Calculated properties

amorphous multicomponent oxide with In, Ga and Zn cations in a mole ratio of 1:1:2, H atom (neighbours Zn at 1.67 Å (which has 4 O), Zn at 1.71 Å (4 O); nearest O at 2.35 and 2.45 Å) at interstitial H (charge 0; as H on metal; nearest metals Zn at 1.7 Å, Zn at 1.7 Å, Ga at 2.7 Å, Zn at 3.1 Å and In at 3.2 Å) by LAK on r²SCAN geometries (remark: a learned potential made the glass; the structure isn't a minimum in HSE06; this form is never the stable one in HSE06) -> net s spin on the atom (in its PAW sphere) 0.142 electrons